{"compound": "Im-3m W(110) on P42/nmc HfO2(100), fit 2", "method": "r²SCAN+rVV10 with HSE06 band edges", "remark": "this method failed a lab check: a barrier's change between two metals on one substrate", "electron barrier [eV]": 2.08, "hole barrier [eV]": 4.23}
{"compound": "film of Nb (110) on SrO (001)", "method": "r²SCAN+rVV10 with HSE06 band edges", "electron barrier [eV]": 0.779}